Calculated properties

* Si–Si scission by aqueous N(CH<sub>3</sub>)<sub>4</sub>⁺/OH⁻ in Si(SiH<sub>3</sub>)<sub>3</sub>-SiH<sub>3</sub> (Si cluster model), 1 M pre-complexed etchant, +3 explicit H2O, associative route: ωB97M-V/SMD//B3LYP-D4 (remark: this method missed its lab check) electronic energy of the reactant complex relative to the separated reactants -27.5 kJ/mol, electronic energy of the first transition state relative to the separated reactants (Si-O forms) -22.3 kJ/mol, electronic energy of the first intermediate relative to the separated reactants (adduct) -30.7 kJ/mol, electronic energy of the second transition state relative to the separated reactants (Si-Si breaks) -5.3 kJ/mol, electronic energy of the second intermediate relative to the separated reactants (with the bond broken and a new group on the center) -10.9 kJ/mol, electronic energy of the third transition state relative to the separated reactants (H transfer) -3.9 kJ/mol
* fragmentation of adsorbed Al(CH<sub>3</sub>)<sub>3</sub> into Al(CH<sub>3</sub>)<sub>2</sub> and CH<sub>3</sub> adspecies on Al-terminated NiAl(100): harmonic transition-state theory on optB88-vdW//rev-vdW-DF2 (remark: the same calculation in rev-vdW-DF2 missed its lab check on barriers; it probably has a faster way to split; an earlier saddle may be higher) log10 of the forward rate constant in s⁻¹ (200 °C) 12.7, log10 of the forward rate constant in s⁻¹ (300 °C) 12.6, log10 of the forward rate constant in s⁻¹ (400 °C) 12.6, log10 of the backward rate constant in s⁻¹ (300 °C, per site at unit coverages) 4.3, log10 of the reaction probability per collision from the gas (300 °C) 0.0